| formula | space group | system | functional | result |
|---|---|---|---|---|
| ZrNi₂Ga | - | (110) film, about 8 Å thick, with Ge for the outermost Ga | DFT (PBEsol) | mean nearest-neighbour distance 2.514 Å; z_max − z_min of the atomic positions 6.839 Å; minimum distance d_min from a substitution site to any atom in the rest of the slab 2.488 Å |
| ZrTi3Nb3 | P21/m | (100) surface, 13.3 Å film | r2SCAN meta-GGA | mean nearest-neighbour distance 2.649 Å; film thickness t from the outermost nuclear positions 12.54 Å; smallest interatomic separation 2.451 Å |
| SnHgS2 | P-1 | (110) surface, 9.2 Å film | r2SCAN meta-GGA | mean nearest-neighbour distance 2.506 Å; film thickness t from the outermost nuclear positions 8.842 Å; smallest interatomic separation 2.434 Å |
| Co₂Ag₂Cu | - | (001) film, about 11 Å thick (on the ordered crystal's own axes), with Ru for the outermost Ag | DFT (PBEsol) | mean nearest-neighbour distance 2.457 Å; z_max − z_min of the atomic positions 8.746 Å; minimum distance d_min from a substitution site to any atom in the rest of the slab 2.430 Å |
| YAlSi2 | P-3m1 | (10-11) surface, 6.7 Å film | r2SCAN meta-GGA | mean nearest-neighbour distance 2.543 Å; film thickness t from the outermost nuclear positions 6.214 Å; smallest interatomic separation 2.306 Å |
| WMoS₃Se | Pmn2₁, no. 31 | sheet, 1 layer | HSE06+D3 | mean nearest-neighbour distance 2.404 Å; z_max − z_min of the atomic positions 3.257 Å; unit-cell edge length a 3.175 Å; b lattice parameter 5.493 Å |
| BaNi₂SnSb | P4/nmm, no. 129 | (1 0 0) slab, 6.8 Å film | r2SCAN meta-GGA | mean nearest-neighbour distance 2.703 Å; film thickness t from the outermost nuclear positions 5.037 Å; smallest interatomic separation 2.457 Å |
| CaPtP | Pmc21 | (110) surface, 3.8 Å film | r2SCAN meta-GGA | mean nearest-neighbour distance 2.425 Å; film thickness t from the outermost nuclear positions 3.248 Å; smallest interatomic separation 2.270 Å |
| TiVN | P4/nmm, no. 129 | (1 0 0) slab, 6.0 Å film | r2SCAN meta-GGA | mean nearest-neighbour distance 1.973 Å; film thickness t from the outermost nuclear positions 4.555 Å; smallest interatomic separation 1.870 Å |
| Rb2TeBr4I2 | I4/m | (101) surface, 12.7 Å film | HSE06 hybrid DFT | mean nearest-neighbour distance 2.955 Å; film thickness t from the outermost nuclear positions 10.75 Å; smallest interatomic separation 2.703 Å |
| KNaZnO₂ | C2/c, no. 15 | (0 0 1) slab, 6.7 Å film | HSE06 hybrid DFT | mean nearest-neighbour distance 2.112 Å; film thickness t from the outermost nuclear positions 5.173 Å; smallest interatomic separation 1.816 Å |
| Bi3Te4 | R-3m | sheet, 1 layer | r2SCAN+D3(BJ) | mean nearest-neighbour distance 3.096 Å; z_max − z_min of the atomic positions 10.79 Å; unit-cell edge length a 4.540 Å |
| ScNiAl4 | P21/m | (110) surface, 11.4 Å film | r2SCAN meta-GGA | mean nearest-neighbour distance 2.481 Å; film thickness t from the outermost nuclear positions 10.66 Å; smallest interatomic separation 2.288 Å |
| NiIn₃ | P4₂/mnm, no. 136 | (1 0 0) slab, 10.1 Å film | DFT (PBEsol) | mean nearest-neighbour distance 2.606 Å; film thickness t from the outermost nuclear positions 8.468 Å; smallest interatomic separation 2.452 Å |
| Na₂Fe₂OSe₂ | I4/mmm, no. 139 | (1 0 0) slab, 10.0 Å film | DFT (PBEsol) | mean nearest-neighbour distance 2.321 Å; film thickness t from the outermost nuclear positions 8.282 Å; smallest interatomic separation 1.963 Å |
| BaCaZnAs₂ | Cmc2₁, no. 36 | (1 1 0) slab, 12.5 Å film | DFT (PBEsol) | mean nearest-neighbour distance 2.706 Å; film thickness t from the outermost nuclear positions 11.88 Å; smallest interatomic separation 2.438 Å |
| Cu₄Al | P3̄m1, no. 164 | (101̄0) slab, 9.1 Å film | r2SCAN meta-GGA | mean nearest-neighbour distance 2.478 Å; film thickness t from the outermost nuclear positions 7.653 Å; smallest interatomic separation 2.452 Å |
| MoRh | P4/mmm, no. 123 | (1 1 0) slab, 9.6 Å film | r2SCAN meta-GGA | mean nearest-neighbour distance 2.640 Å; film thickness t from the outermost nuclear positions 7.568 Å; smallest interatomic separation 2.589 Å |
| Y₃Sb₂S | P3̄m1, no. 164 | (101̄0) slab, 14.4 Å film | r2SCAN meta-GGA | mean nearest-neighbour distance 2.870 Å; film thickness t from the outermost nuclear positions 13.67 Å; smallest interatomic separation 2.624 Å |
| Cs₂NiPo₂ | Immm, no. 71 | (1 0 0) slab, 7.9 Å film | r2SCAN meta-GGA | mean nearest-neighbour distance 2.932 Å; film thickness t from the outermost nuclear positions 7.337 Å; smallest interatomic separation 2.423 Å |
| Pt₅Ni₇ | C2/m, no. 12 | (0 0 1) slab, 11.0 Å film | DFT (PBEsol) | mean nearest-neighbour distance 2.511 Å; film thickness t from the outermost nuclear positions 9.329 Å; smallest interatomic separation 2.458 Å |
| AgNiO₂ | C2/c, no. 15 | (0 0 1) slab, 7.4 Å film | r2SCAN meta-GGA | mean nearest-neighbour distance 1.928 Å; film thickness t from the outermost nuclear positions 5.621 Å; smallest interatomic separation 1.853 Å |
| NbSn | Cmcm, no. 63 | (0 1 0) slab, 10.2 Å film | r2SCAN meta-GGA | mean nearest-neighbour distance 2.843 Å; film thickness t from the outermost nuclear positions 9.311 Å; smallest interatomic separation 2.809 Å |
| TaMoReSe₆ | Cm, no. 8 | sheet, 2 layers | HSE06+D3 | mean nearest-neighbour distance 2.507 Å; z_max − z_min of the atomic positions 10.00 Å; average spacing between neighboring layers 6.636 Å |
| stibnite Sb₂S₃ | - | sheet, 1 layer | r2SCAN+D3(BJ) | mean nearest-neighbour distance 2.491 Å; z_max − z_min of the atomic positions 4.860 Å; unit-cell edge length a 3.798 Å; b lattice parameter 11.12 Å |
| HfNi2Ga | Fm-3m | (110) surface, 4.2 Å film | r2SCAN meta-GGA | mean nearest-neighbour distance 2.470 Å; film thickness t from the outermost nuclear positions 2.300 Å; smallest interatomic separation 2.457 Å |
| double perovskite Ca₂FeMoO₆ | - | (0 1 0) slab, 5.5 Å film | DFT (PBEsol) | mean nearest-neighbour distance 1.918 Å; film thickness t from the outermost nuclear positions 4.946 Å; smallest interatomic separation 1.793 Å |
| ZrNbGa | I4/mmm | (100) surface, 3.8 Å film | r2SCAN meta-GGA | mean nearest-neighbour distance 2.687 Å; film thickness t from the outermost nuclear positions 2.539 Å; smallest interatomic separation 2.637 Å |
| La2Pd3Zn6 | P-62m | (10-10) surface, 6.6 Å film | r2SCAN meta-GGA | mean nearest-neighbour distance 2.639 Å; film thickness t from the outermost nuclear positions 5.077 Å; smallest interatomic separation 2.501 Å |
| Au₃In | Pmmn, no. 59 | (0 0 1) slab, 10.3 Å film | r2SCAN meta-GGA | mean nearest-neighbour distance 2.806 Å; film thickness t from the outermost nuclear positions 8.348 Å; smallest interatomic separation 2.790 Å |
| Ta₂VFe | P4/mmm, no. 123 | (1 1 0) slab, 6.5 Å film | DFT (PBEsol) | mean nearest-neighbour distance 2.582 Å; film thickness t from the outermost nuclear positions 4.304 Å; smallest interatomic separation 2.468 Å |
| D024 ZrPd3 | P63/mmc | (0001) surface, 11.5 Å film | r2SCAN meta-GGA | mean nearest-neighbour distance 2.761 Å; film thickness t from the outermost nuclear positions 9.201 Å; smallest interatomic separation 2.749 Å |